r2SCAN+rVV10 with HSE06 band edges predicts that the Fm-3m PbS (100)/F-43m GaN (110) heterointerface has a valence band step from GaN to PbS of 1.58 eV. r2SCAN+rVV10 gives Pm-3m TmAu (100) deposited on I-42d ZnGeP2 (100) (remark: this method failed a lab check: work of separation) an interface separation energy of 2.81 J m⁻². r2SCAN with HSE06 band edges predicts that the IrO2–GaN (10-10) interface (remark: this method failed its lab check) has an n-type Schottky barrier height of 1.69 eV and a p-type Schottky barrier height of 1.46 eV. r2SCAN with HSE06 band edges gives the VIr3–Si (001) interface (remark: this method failed its lab check) an n-type Schottky barrier height of 0.71 eV and a p-type Schottky barrier height of 0.41 eV. r2SCAN+rVV10 predicts that P6/mmm TaB2(10-11) on Pm-3n Nb3Sn(110) has an interface separation energy of 4.32 J m⁻², a minimum distance across the interface d_min of 2.23 angstrom and a work function of TaB2 minus that of Nb3Sn of 0.82 eV. r2SCAN+rVV10 with HSE06 band edges predicts that P-3m1 La2O3(0001) on P-3m1 CaMg2As2(0001) has a valence band step from CaMg2As2 to La2O3 of -2.88 eV and a conduction band step from CaMg2As2 to La2O3 of 0.55 eV. HSE06+SOC predicts that Zn0.6875Cd0.3125Se/ZnSe on GaAs(001) has a conduction band step from Zn0.6875Cd0.3125Se to ZnSe of 0.347 eV, a valence band step from ZnSe to Zn0.6875Cd0.3125Se of 0.082 eV, a theoretical band gap E_g of Zn0.6875Cd0.3125Se of 1.890 eV and a theoretical band gap E_g of ZnSe of 2.318 eV. r2SCAN+rVV10 predicts that Os(0001) on B-ended TiB2(0001) (aluminium diboride structure) has a work of interfacial separation per unit area of 5.06 J m⁻², a W_adh (upper limit 2 × metal surface energy) of 5.06 J m⁻², a Young–Dupré contact angle of 67 deg and an equilibrium interface separation d_eq of 1.98 angstrom.